DFT results

formula & system & theory & result \\
\hline
monoclinic As$_2$Te$_3$ & tellurium-site silicon, 4i Wyckoff site, 3 As neighbours, mean distance 2.82 Å & DD-RSH-CAM & distance between Si and its nearest neighbor As in the 0 charge state 2.43 angstrom; displacement of Si from the lattice site in charge state 0 0.93 angstrom; distance between Si and its nearest neighbor As in the -2 charge state 2.43 angstrom; displacement of Si from the lattice site in charge state -2 0.20 angstrom \\
CuAu-I AlGaAs$_2$ & gallium-site silicon, alloy with an ordered atomic arrangement & DD-RSH-CAM & distance between Si and its nearest neighbor As in the +1 charge state 2.38 angstrom; displacement of Si from the lattice site in charge state +1 0.01 angstrom \\